Simulation summary

We ran r²SCAN+SOC on Ta4W2Mo3 in P-3m1 and found that its density of states N(E) averaged over approximately E_F ± 0.4 eV is 0.597 states/eV per atom.

When Cu substituting for Pt (site 3 of 3) in RhPt5 in P4/mmm (1 in 45) is calculated with DFT-HSE06, the density of states N(E) averaged over approximately E_F ± 0.4 eV is 1.024 states/eV per atom.